DFT results

HSE06 hybrid DFT predicts that a substitutional cobalt impurity at the yttrium site in YAG (Y₃Al₅O₁₂) [No. 230] has a nearest-neighbour Co–O distance, charge state +2 of 1.94 Å, a Co displacement from the ideal lattice site, charge state +2 of 0.67 Å, a nearest-neighbour Co–O distance, charge state +1 of 2.00 Å, a Co displacement from the ideal lattice site, charge state +1 of 0.54 Å, a nearest-neighbour Co–O distance, charge state 0 of 2.04 Å and a Co displacement from the ideal lattice site, charge state 0 of 0.43 Å. DD-RSH-CAM gives a substitutional cobalt impurity at the tin site in inverse spinel Zn₂SnO₄ [No. 91] (remark: this charge state isn't settled) a nearest-neighbour Co–O distance, charge state +3 of 1.85 Å, a Co displacement from the ideal lattice site, charge state +3 of 0.64 Å, a nearest-neighbour Co–O distance, charge state +1 of 1.93 Å, a Co displacement from the ideal lattice site, charge state +1 of 0.13 Å, a nearest-neighbour Co–O distance, charge state 0 of 1.89 Å and a Co displacement from the ideal lattice site, charge state 0 of 0.11 Å. DD-RSH-CAM gives interstitial Co in HfSiO4 [I41/amd] a nearest-neighbour Co–O distance, charge state -3 of 2.00 Å. DD-RSH-CAM predicts that Co on Dy's site in Dy2O3 [Ia-3] (on the 8a site with 6 O neighbours at a mean 2.28 Å) has a nearest-neighbour Co–O distance, charge state -1 of 2.18 Å and a Co displacement from the ideal lattice site, charge state -1 of 0.03 Å. HSE06 hybrid DFT predicts that interstitial cobalt in fluorite CeO₂ has a nearest-neighbour Co–O distance, charge state +4 of 1.85 Å, a nearest-neighbour Co–O distance, charge state +2 of 2.25 Å and a nearest-neighbour Co–O distance, charge state +1 of 2.15 Å. r2SCAN meta-GGA predicts that interstitial cobalt in rutile GeO₂ has a nearest-neighbour Co–O distance, charge state +3 of 1.80 Å, a nearest-neighbour Co–O distance, charge state +2 of 1.81 Å and a nearest-neighbour Co–O distance, charge state +1 of 1.86 Å. DD-RSH-CAM gives Co on Ta's site in B-Ta2O5 [C2/c] a nearest-neighbour Co–O distance, charge state +6 of 1.74 Å, a Co displacement from the ideal lattice site, charge state +6 of 1.12 Å, a nearest-neighbour Co–O distance, charge state +4 of 1.74 Å, a Co displacement from the ideal lattice site, charge state +4 of 0.83 Å, a nearest-neighbour Co–O distance, charge state +2 of 1.84 Å and a Co displacement from the ideal lattice site, charge state +2 of 0.61 Å. r2SCAN meta-GGA gives interstitial Co in Aurivillius-phase SrBi2Ta2O9 [Cmc21] (remark: this charge state isn't settled) a nearest-neighbour Co–O distance, charge state +2 of 1.81 Å.